First-principles data

compound & space group & case & functional & result \\
\hline
HfTi3Si4 & Pm & - & DFT-r2SCAN & unit-cell parameter a 5.060 Å; b lattice parameter 3.667 Å; unit-cell parameter c 6.612 Å; crystallographic density D_x 5.880 g/cc; mean distance to the closest neighbouring atom 2.500 Å; cell angle beta (conventional cell) 90.50 degrees \\
Fe4Ba2P3Br3 & Amm2 & +1.5% uniaxial strain along [100] & DFT-PBEsol & calculated band gap 0.00 eV \\